DFT results

compound; symmetry; functional; mean distance d_avg of the 4 nearest atoms from the Be site [angstrom]
BeCdZnTe2Se; C2; r²SCAN; 2.456
MgCd2BeSSe3; Pm; HSE06; 2.316